Calculated properties

At the r2SCAN0 level, Fe_Al (site 2 of 3) in indium aluminum arsenide In5Al3As8 (Cm) (sublattice concentration 1/6) shows a calculated largest spacing between adjacent energy levels near the Fermi level of 1.758 eV, a calculated electronic gap between occupied and empty levels of 1.758 eV, a M_tot per cell of 5 μB and a maximum local spin moment of 3.933 μB.